r²SCAN gives Ac1 Ge2 Tc4 (space group Cmmm) a crystal density of 9.77 g cm⁻³, an energy above the convex hull of competing phases of -98 meV/atom, a crystal binding energy relative to isolated atoms of 5.61 eV per atom and a density of states at the Fermi level of 0.51 per eV per atom.